Computed values

Formula, System, Method, Remark, Ground-state q_Bader(Ni) [e], "Bader charge on Ni in the core-hole state, including the charge of the hole [e]"
"bare NiSi(010), in the setting Pnma, whose b is the shortest axis", "surface Ni atom (bonded to 4 Si, and to 2 C of the adsorbate; 0.2 Å above the adsorbate-free surface's top heavy atom) beside intact adsorbed aniline, coverage 0.89 per nm²", r²SCAN on r²SCAN+rVV10 geometries, "the thin slab distorts; the surface is metastable, as it has a lower form", -0.33, 0.01
clean (110) surface of NiAl, "surface Ni atom (bonded to 6 Al and 4 Ni, and to 2 C of the adsorbate; 0.1 Å above the adsorbate-free surface's top heavy atom; one of 2 alike) beside intact adsorbed CpH, coverage 1.08 per nm²", r²SCAN on r²SCAN+rVV10 geometries, -, -1.11, -0.47